TiTaCr4 [F-43m], Sc substituting for Ti, 1 in 4
functional: PBEsol
substitutional energy: 0.6 eV